Computed values

Crystal; Theory; Remark; Result
CuGaSe2, doped with 10^16 cm⁻³ Li and 10^20.7 cm⁻³ Ag, grown at 930 °C with anion share 1 and copper share 0.8 and 10^−2 bar of hydrogen, annealed at 400 °C; HSE (33% exact exchange) defect energies with mass action; a lower limit; log10 concentration at the solubility limit (at./cm³) 21.50
10^18.35 cm⁻³ P-doped GaSe from growth at 900 °C and anion share 1; HSE06 defect and phase energies in mass-action equilibrium; -; "log10 concentration at the solubility limit (at./cm³) 17.64; μ − μ_sat 0.260 eV"